Computed values

| crystal | space group | case | observed | theory | result |
|---|---|---|---|---|---|
| NaPb3 | Pm-3m | - | - | linear response in PBEsol | electron-phonon coupling constant λ 1.01 |
| RbNi₂Se₃ | R3̄m | - | - | r2SCAN+rVV10 | volumetric mass density 5.20 g/cm^3; decomposition energy ΔE_d (compound minus competing phases) 10 meV atom⁻¹; energy of cohesion 3.76 eV/atom |
| CdGa₂Se₄ | R3̄m | - | CdGa2Se4 (defect chalcopyrite, I-4): density = 5.32 g/cm³ | r2SCAN+D4 | volumetric mass density 5.38 g/cm^3; decomposition energy ΔE_d (compound minus competing phases) 81 meV atom⁻¹ |
| GaS | Pnnm | - | - | a calculation of effective masses (r2SCAN on HSE06's structure, without spin-orbit coupling) | m_h* along the lightest direction 0.47 m₀; hole effective mass in the heaviest direction 1.91 m₀; energy separation to the next band at the valence band maximum 0.86 eV; smallest splitting between the lowest and next conduction bands near the conduction band minimum 0.00 eV; smallest energy separation to the next band among states near the valence band maximum 0.40 eV |
| RbBi₂F₇ | Cmmm | - | - | DFT (r2SCAN) | cell volume per atom 19.1 Å^3/atom |
| Hf₂BeSi | Amm2 | - | - | DFT-PBEsol | cell volume per atom 16.0 Å^3/atom |
| Cs₃Bi₂Br₉ | P3̄m1 | - | - | r2SCAN+rVV10 | hole effective mass in the heaviest direction 2.41 m₀; energy separation to the next band at the valence band maximum 0.72 eV; smallest splitting between the lowest and next conduction bands near the conduction band minimum 0.46 eV; smallest energy separation to the next band among states near the valence band maximum 0.52 eV; max(⟨m_e*⟩, ⟨m_h*⟩) 1.25 m₀; heavier-to-lighter carrier mean effective mass ratio 3.01 |
| Zr3AlC2 MAX phase | P63/mmc | - | - | DFT (r2SCAN) | ΔE_f -0.85 eV/atom |
| GdFe₃B₂ | P6/mmm | - | - | DFT (r2SCAN) | volumetric mass density 8.26 g/cm^3; energy of cohesion 5.27 eV/atom; DOS at the Fermi level 0.49 per eV per atom |
| Na₂ZnGeSe₄ | I4̄2m | - | - | PET-MAD, Reuss's bound at 300 K (on a structure that the potential relaxed and DFT didn't) | Reuss bulk modulus at 300 K from a machine-learning interatomic potential 25 GPa |
| YScAs₂ | R3̄m | - | - | DFT (r2SCAN) | volumetric mass density 5.22 g/cm^3; energy of cohesion 5.16 eV/atom; DOS at the Fermi level 0.094 per eV per atom |
| MoO₃·2H₂O | Cm | - | H2MoO4(H2O)1 (P21/c): density = 3.124 g/cm³ (given as specific gravity) | DFT (r2SCAN) | volumetric mass density 2.71 g/cm^3; decomposition energy ΔE_d (compound minus competing phases) 10 meV atom⁻¹; energy of cohesion 4.36 eV/atom |
| Tc₃Mn | Pm3̄m | - | - | DFT (r2SCAN) | cell volume per atom 13.9 Å^3/atom |
| Ca3AsN | Pnma | carriers: both | - | hybrid DFT (HSE06) | smallest HSE06-calculated vertical energy difference between the electron band and the next band near the CB edge 0.01 eV; minimum vertical separation between the two lowest conduction bands near the CBM (HSE06, up to 5 eV) 0.01 eV; smallest eigenvalue of the HSE06 hole effective mass tensor 0.37 m₀; largest principal hole effective mass (HSE06) 0.58 m₀; HSE06 density-of-states hole mass m_dh 0.46 m₀; assured hole DOS mass m_dh calculated with the HSE06 hybrid functional 0.46 m₀ |
| Tl₃ReO₅ | I4mm | - | - | DFT (r2SCAN) | hole effective mass in the heaviest direction 3.04 m₀; energy separation to the next band at the valence band maximum 0.34 eV; smallest splitting between the lowest and next conduction bands near the conduction band minimum 0.79 eV; smallest energy separation to the next band among states near the valence band maximum 0.13 eV; magnitude of the exchange splitting of the conduction band edge 0.00 eV; magnitude of the exchange splitting of the valence band edge 0.00 eV |
| ScInBr₆ | R3 | - | - | G0W0 with the Bethe-Salpeter equation (from r2SCAN) | calculated optical bandgap at the G0W0/BSE level 4.06 eV; energy of the lowest-lying direct excitonic state at the G₀W₀+BSE level 4.06 eV; calculated electron–hole binding energy counted in the optical gap E_opt 0.81 eV |
| Ca₃GeTe₄ | R3m | - | - | DD-r2SCANH with spin-orbit coupling | DD-r²SCANH E_g(min. direct) − E_g(fundamental) 0.00 eV |
| PaNiGa₂ | Cmcm | - | - | DFT (r2SCAN) | calculated energy band gap 0.00 eV |
| KNaBi₂ | P4/mmm | - | - | r2SCAN+rVV10 | optical transmission window width above the lowest-energy plasmon 0.22 eV; energy width of the hyperbolic regime 2.37 eV; CIELAB chroma C*_ab 1; L* colour parameter 88; a* value 0.00; CIELAB yellow-blue coordinate b* -1 |
| SrPt₉Sb₂P₃ | P6₃/mmc | - | - | DFT (r2SCAN) | volumetric mass density 12.79 g/cm^3; decomposition energy ΔE_d (compound minus competing phases) 89 meV atom⁻¹; energy of cohesion 5.11 eV/atom; DOS at the Fermi level 0.34 per eV per atom |
| CaScFeH6 | F-43m | - | - | DFT (r2SCAN) | largest site-resolved magnetic moment 0.55 μB; saturation magnetization 0.15 T; spin polarization ratio at the Fermi energy (absolute value) 100 %; energy advantage of parallel spin alignment over the best alternative arrangement 11 meV per magnetic atom |
| KNaBeH4 | P63 | - | - | DFT (r2SCAN) | volumetric mass density 1.28 g/cm^3; decomposition energy ΔE_d (compound minus competing phases) 30 meV atom⁻¹; energy of cohesion 2.47 eV/atom |
| LaYOs₄ | F4̄3m | - | - | DFT (r2SCAN) | volumetric mass density 14.72 g/cm^3; decomposition energy ΔE_d (compound minus competing phases) 100 meV atom⁻¹; energy of cohesion 6.88 eV/atom; DOS at the Fermi level 1.07 per eV per atom |
| Zr₃InB | Pm3̄m | - | - | DFT (r2SCAN) | volumetric mass density 6.56 g/cm^3; energy of cohesion 5.64 eV/atom; DOS at the Fermi level 0.554 per eV per atom |
| LiSr₂NF₂ | Immm | - | - | DFT (r2SCAN) | magnetization M 0.00 Bohr magnetons per atom |
| TiReTc₂ | Fm3̄m | - | - | DFT (r2SCAN) | ΔE_f -0.33 eV/atom |
| Mo₂TeSe₃ | P3m1 | - | - | optB86b-vdW | cell volume per atom 21.6 Å^3/atom |
| Sr₂AgPBr₂ | R3̄m | - | - | r2SCAN+rVV10 with independent particles and HSE06's gap | ion-clamped dielectric constant within the independent-particle approximation (IPA) 5.74; spread of the absorption onset energy E_onset between polarisations 1.45 eV; theoretical maximum solar cell efficiency for a film 500 nm thick 31.0 %; α(589 nm) 6.44 per μm |
| NaMg₂F₅ | Cmmm | - | - | DFT (r2SCAN) | cell volume per atom 11.7 Å^3/atom |
| LiMnB₄ | P6/mmm | - | - | DFT-PBE | ΔE_f -0.21 eV/atom |
| KYbPo2 | P-3m1 | - | - | r2SCAN+rVV10 | calculated energy band gap 0.00 eV |
| stibioclaudetite (SbAsO₃) | P2₁/c | - | - | r2SCAN+D4 | volumetric mass density 5.05 g/cm^3; decomposition energy ΔE_d (compound minus competing phases) -18 meV atom⁻¹ |